r2SCAN+rVV10 gives the reaction Ga(CH3CN)* + 3 F* → Ga vacancy + GaF3(CH3CN)(g) at a top Ga atom (originally bonded to 5 F) on GaF₃(01-12) (5-fold-coordinated site) (cell area 2.01 nm²) (remark: not checked against measurements) an etch product desorption energy of 5.39 eV.
RPBE//r2SCAN+rVV10 predicts that the reaction Zr(OH)2* + 2 F* → Zr vacancy + ZrF2(OH)2(g) at a top Zr atom (originally bonded to 6 F; already out on the surface, 6.4 Å from its lattice site) on F-terminated m-ZrO₂(-111) (18.0 F nm⁻²) (rebuilt surface, 1.33 nm² simulation cell) (remark: not checked against measurements; a state may be metastable; includes a rearrangement of the surface; the surface has many rebuilt forms, and lower ones may exist; the surface is metastable, as it has a lower form) has an etch product desorption energy of -0.45 eV.
HSE06-D3(BJ)//r2SCAN+rVV10 predicts that the reaction Al(acnac)2* + F* → Al vacancy + AlF(acnac)2(g) (acnac = 4-iminopent-2-en-2-olate) at a top Al atom (originally bonded to 6 F) on 6-coordinate surface site on α-AlF₃(01-12) (cell area 1.92 nm²) (remark: not checked against measurements; a state may be metastable) has an etch product desorption energy of 5.23 eV.
RPBE//r2SCAN+rVV10 predicts that the reaction SnH3* + F* → Sn vacancy + SnH3F(g) at a top Sn atom (originally bonded to 6 F) on (001) surface of SnF₄ (cell area 1.65 nm²) (remark: not checked against measurements; a state may be metastable) has an etch product desorption energy of 1.39 eV.
HSE06-D3(BJ)//r2SCAN+rVV10 predicts that the reaction Zr(PEt3)2* + 4 F* → ZrF4(PEt3)2(g) at the added Zr atom (originally bonded to 6 F) on β-ZrF₄(100) + 1 ZrF₄ unit (cell area 1.54 nm²) (remark: not checked against measurements; a state may be metastable; crowded by its periodic images) has an etch product desorption energy of 2.81 eV.